the reaction CH2CHCCH2* + O* → CH2CHCCH* + OH* on Mo(110); harmonic transition-state theory on optB88-vdW//rev-vdW-DF2 (remark: the same calculation in rev-vdW-DF2 missed its lab check on barriers; a lower path, on which other bonds change too, may exist); log10 of the site-normalized forward rate constant in s⁻¹ at unit coverages, 200 °C: -2.9; log10 of the site-normalized forward rate constant in s⁻¹ at unit coverages, 300 °C: -0.1; log10 of the site-normalized forward rate constant in s⁻¹ at unit coverages, 400 °C: 2.0; log10 of the site-normalized backward rate constant in s⁻¹ at unit coverages, 300 °C: 3.8
the reaction HCOOH* + O* → HCOO* + OH* on Ru(0001); harmonic transition-state theory on r2SCAN+rVV10//rev-vdW-DF2 (remark: the same calculation in rev-vdW-DF2 missed its lab check on barriers); log10 of the site-normalized forward rate constant in s⁻¹ at unit coverages, 200 °C: 8.5; log10 of the site-normalized forward rate constant in s⁻¹ at unit coverages, 300 °C: 9.3; log10 of the site-normalized forward rate constant in s⁻¹ at unit coverages, 400 °C: 9.9; log10 of the site-normalized backward rate constant in s⁻¹ at unit coverages, 300 °C: 5.8
the reaction C2H2* + O* → CHC* + OH* on Ir(111); harmonic transition-state theory on optB88-vdW//rev-vdW-DF2 (remark: the same calculation in rev-vdW-DF2 missed its lab check on barriers); log10 of the site-normalized forward rate constant in s⁻¹ at unit coverages, 200 °C: -4.0; log10 of the site-normalized forward rate constant in s⁻¹ at unit coverages, 300 °C: -1.0; log10 of the site-normalized forward rate constant in s⁻¹ at unit coverages, 400 °C: 1.2; log10 of the site-normalized backward rate constant in s⁻¹ at unit coverages, 300 °C: 5.8
surface step CH₃C* + O* → CH₂C* + OH* on the (211) face of rhodium; harmonic transition-state theory on RPBE//rev-vdW-DF2; log10 of the site-normalized forward rate constant in s⁻¹ at unit coverages, 200 °C: 2.1; log10 of the site-normalized forward rate constant in s⁻¹ at unit coverages, 300 °C: 3.9; log10 of the site-normalized forward rate constant in s⁻¹ at unit coverages, 400 °C: 5.1; log10 of the site-normalized backward rate constant in s⁻¹ at unit coverages, 300 °C: 5.0